{"formula": "TaPt5", "sg": "P-62m", "xc": "RPA@r2SCAN", "formation energy from the elements [eV/atom]": -0.5}
{"formula": "BaAgIn6", "sg": "P4/mmm", "xc": "HSE06", "remark": "doubtful: it includes the strain energy of another functional's geometry", "formation energy from the elements [eV/atom]": -0.3}
{"formula": "Rh4Cu2In2BC", "sg": "I4/mmm", "xc": "PBEsol", "formation energy from the elements [eV/atom]": -0.2}
{"formula": "ordered Cd0.2Zn0.8S0.4Se0.6", "sg": "I-4m2", "xc": "PBEsol+D3(BJ)", "formation energy from the elements [eV/atom]": -0.6}
{"formula": "LaCuZnGe2", "sg": "I-4m2", "xc": "r2SCAN", "formation energy from the elements [eV/atom]": -0.6}
{"formula": "Ta2W3CrN6", "sg": "C2/m", "xc": "PET-OMat-S (machine-learned potential)", "formation energy from the elements [eV/atom]": -0.5}
{"formula": "Ba2SnPbO6", "sg": "P4/mmm", "xc": "PBEsol", "formation energy from the elements [eV/atom]": -2.0}
{"formula": "ordered Sn0.5Si0.5Sb0.25P0.25As0.5", "sg": "C2", "xc": "AM05", "remark": "doubtful: it includes the strain energy of another functional's geometry", "formation energy from the elements [eV/atom]": 0.1}